{"compound": "Al substituting for Hf in a stack of amorphous HfO2 sandwiched between W(110) electrodes, with 6.2 nm⁻² of excess O", "system": "interface #1, 3.1 Å from the electrode's outermost atomic layer, in amorphous HfO2, CN = 7 (O), 8.8×10¹³/cm²", "method": "r2SCAN meta-GGA", "remark": "one site in one model; includes a wider rearrangement of the stack; only its sign was checked against measurements", "shift in electron barrier height (positive if the EWF increases) [eV]": 0.15}
{"compound": "[Ca(NH3)(OH)(H2O)5]⁺ dissolved in water", "system": "capped trigonal prismatic, singlet", "method": "B3LYP-D4/C-PCM with 12 explicit outer waters", "d_av(Ca–N_ammine) [Å]": 2.523, "Ca–O(H) bond length (avg.) [Å]": 2.333, "mean Ca–O(aqua) distance [Å]": 2.499, "H-bond count with outer waters (solute as donor)": 10, "H-bond count with outer waters (solute as acceptor)": 6}
{"compound": "HfO2/SiO2 on Si(001)", "system": "Si atom (bonded to 1 O at 1.66 Å and 3 Si at 2.33 to 2.43 Å; 5.1 Å from the defect's centre; 0.5 Å into the Si from the Si/SiO2 interface at the channel's upper face) at interstitial H (charge +1; 0.9 Å into the Si from the Si/SiO2 interface at the channel's upper face) in a stack", "method": "HSE06 ΔSCF", "remark": "atoms' shifts narrowly missed their lab check; one small model of the interface; the frozen core made Si's shifts 12% too large in test molecules", "E_B(Si 2p, with defect) − E_B(Si 2p, same atom without defect) [eV]": 0.29}
{"compound": "a free-standing (111) film of 5 cation layers cut from polar orthorhombic (Pca21) Hf0.5Zr0.5O2", "system": "polar axis c, Hf and Zr in alternate planes, with 4 HF taken up on each face per 45 Å² cell", "method": "LDA on r²SCAN+rVV10 geometries", "remark": "not checked against measurements; some molecules are loosely bound and turn easily; sensitive to the arrangement of H", "vacuum level on the side the polarization points toward minus that on the opposite side [eV]": -3.00}
{"compound": "HfSiO4 glass", "system": "reaction Si-O + H2 → Si-H + H-O of one molecule with one Si-O bond, at one typical 1.62 Å bond of the attacked SiO4 unit, leaving O shared by 2 Si with a bond angle of 133°, transition-state values", "method": "r²SCAN+rVV10", "remark": "a learned potential made the glass", "q_Bader(attacked Si) [e]": 3.20, "Bader charge q(O) of the leaving atom [e]": -1.49, "Bader charge of the molecule-derived attacking H [e]": -0.55, "partial charge (Bader) on the transferred H [e]": 0.48}
{"compound": "gas-phase reaction RuF3 → RuF2 + F", "method": "rev-vdW-DF2//PBE0-D3(BJ)", "remark": "not checked against measurements; spin-orbit coupling is treated only roughly", "reaction enthalpy Δ_rH at T = 298 K [kJ mol⁻¹]": 380.2}
{"compound": "hexagonal TaSi2", "space_group": "#180", "system": "dissolved Ni, chemical potentials bounded by the elemental phases or spontaneous vacancy formation, competing compounds not considered", "method": "PBEsol on r²SCAN geometries", "remark": "not checked against measurements", "equilibrium interstitial diffusion activation energy Q in the Ta-rich limit, measured from its lowest-energy site [eV]": 3.71, "equilibrium interstitial diffusion activation energy Q in the Si-rich limit, measured from its lowest-energy site [eV]": 2.98}
{"compound": "tetragonal CuAl2", "space_group": "#140", "system": "C-C pair (interstitial C), modelled in a 96-site supercell of the θ phase", "method": "r2SCAN meta-GGA", "remark": "not checked against measurements; only an order of magnitude, with no vibrational entropy", "log₁₀ K_pair at 100 °C (dilute-limit equilibrium ratio of pair concentration to the product of isolated-solute concentrations, all per host atom)": 7.8, "log₁₀ K_pair at 400 °C (dilute-limit equilibrium ratio of pair concentration to the product of isolated-solute concentrations, all per host atom)": 4.6}
{"compound": "hcp Hf", "space_group": "#194", "system": "structure optimized with r2SCAN", "method": "HSE06 + Boltzmann transport with a constant mean free path", "remark": "the same calculation in r2SCAN missed its lab check", "apparent carrier conc. n_Hall at 295 K (from magnitude of avg. R_H) [×10²² cm⁻³]": 3.69, "Hall mobility at 295 K normalized to a 1 nm mean free path [cm²/Vs]": 1.14}
{"compound": "reaction Ru(tmm)(CO)3(g) + 2 O3(g) → Ru(s) + 2 CO2(g) + 5 CO(g) + 3 H2(g)", "system": "tmm: trimethylenemethane", "method": "RPBE//rev-vdW-DF2", "remark": "this method missed its lab check, putting depositions too far uphill", "ZPE-uncorrected reaction energy (electronic energies only) [eV]": -10.30, "Gibbs reaction energy at 200 °C, all gases at 1 bar each [eV]": -15.63, "Gibbs reaction energy at 300 °C, all gases at 1 bar each [eV]": -16.59, "Gibbs reaction energy at 400 °C, all gases at 1 bar each [eV]": -17.55}
{"compound": "amorphous In-Ga-Zn oxide (In:Ga:Zn = 3:1:2)", "system": "O atom (bonded to 2 In and 2 Ga; 3.55 Å from the defect) at an O vacancy (charge +2; the missing O was bonded to 1 In, 1 Ga and 2 Zn; nearest metals Zn at 2.6 Å, Zn at 2.9 Å, Ga at 3.1 Å, In at 3.1 Å and In at 3.4 Å)", "method": "r2SCAN meta-GGA", "remark": "not checked against measurements; a learned potential made the glass; includes a lasting rearrangement of the glass; without the cell's charged background, about 0.2 eV higher per unit of positive charge; with the core hole its sign may differ", "ΔE_B(O 1s, initial state) with respect to the pristine-film O average [eV]": -0.02, "initial-state O 1s core-level binding energy shift relative to the same atom in the defect-free structure [eV]": -0.20}
{"compound": "surface reaction Al(acac)I(ads) → Al(acac)(ads) + I(ads) on RhAl(110) (Al/Rh-terminated)", "system": "acac: acetylacetonate", "method": "harmonic transition-state theory on r²SCAN+rVV10//rev-vdW-DF2", "remark": "the same calculation in rev-vdW-DF2 missed its lab check on barriers; an earlier saddle may be higher", "log10 of the reverse rate constant in s⁻¹ at 300 °C, per site at unit coverages": 9.5}
{"compound": "gas-phase ion-pair formation e⁻ + TaF5(PMe3) → TaF4(PMe3)⁺ + F⁻ + e⁻", "method": "r²SCAN-D4//ωB97X-D3(BJ)", "remark": "not checked against measurements", "thermochemical threshold E_th(0 K) [eV]": 8.91}
{"compound": "the gas-phase dissociative ionization e⁻ + nPr → CH3CH2CH⁺ (rearranged) + H + 2 e⁻", "system": "parent molecule: propyl radical", "method": "r²SCAN-D4//ωB97X-D3(BJ)", "remark": "not checked against measurements", "thermochemical threshold E_th(0 K) [eV]": 10.89}
{"compound": "α-SnO", "space_group": "#129", "system": "Si_O", "method": "DD-RSH-CAM", "shortest Si–O bond length, q = 0 [Å]": 1.74, "distance of the Si atom from the lattice site, charge 0 [Å]": 0.85, "shortest Si–Sn bond length, q = -2 [Å]": 2.55, "distance of the Si atom from the lattice site, charge -2 [Å]": 0.06}
{"compound": "cubic Co", "space_group": "#225", "system": "S_Co", "method": "RPBE", "solute local moment [μB]": 0.1, "change in total magnetic moment due to the defect [μB]": -2.5}